We ran ωB97M-V/SMD//B3LYP-D4 with no outer waters on [Hf(SO4)2(H2O)4] in water (dodecahedral, singlet, ligand bound by 4 sulfuryl O; ligand, in any protonation state: sulfate) and found that its lowest Wiberg bond order from Hf to the ligand's sulfuryl O is 0.46, its highest Wiberg bond order from Hf to the ligand's sulfuryl O is 0.52, its smallest Wiberg bond order among the Hf–OH2 bonds is 0.37 and its largest Hf–O(water) Wiberg bond index is 0.42.